regular bond between Al and Sn near the interface of amorphous Al2O3 on (001) SnO, 0.7 Å into the SnO from interface 1, total charge 0, reaction: Al-Sn + HCl → Al-Cl + H-Sn | r²SCAN+rVV10 (remark: one path at one site in one model; not checked against measurements) | E_IS − E(site⁰) − E(HCl, gas) -0.15 eV | transition-state energy relative to the isolated neutral site and gas-phase HCl 0.94 eV | formation energy of the final state from the neutral site and gas-phase HCl 0.24 eV